DFT results

With hybrid DFT (HSE06), we obtain for YZr3Al8 (P3m1) a calculated E_gap of 0.00 eV.

With TASK, we obtain for the magnesium gold tin telluride MgAu₂SnTe₄ (I4̄) a calculated E_gap of 0.15 eV.

Calculations on Zr5VN6 (P-3m1) with r²SCAN+rVV10 (remark: not the ground state; doubtful) yield a calculated E_gap of 0.00 eV.

Calculations on Ga₂Se₂Te (I4₁md) (uniaxially strained by +0.5% along [001]) with B3PW91 yield a calculated E_gap of 2.92 eV.

Calculations on the strontium gallium oxide Sr₃Ga₂O₆ (I4/mmm) with hybrid DFT (HSE06) yield a calculated E_gap of 2.85 eV.

With hybrid DFT (HSE06), we obtain for the manganese chromium tin oxide MnCr₂SnO₆ (R3) a calculated E_gap of 3.42 eV.

With TASK, we obtain for Sr2Zn3CdO6 (C2) a calculated E_gap of 2.21 eV.

With hybrid DFT (HSE06), we obtain for the cesium rubidium magnesium chloride CsRb₂MgCl₅ (Immm) (constrained to the CsRb₂MgBr₅ lattice) a calculated E_gap of 5.45 eV.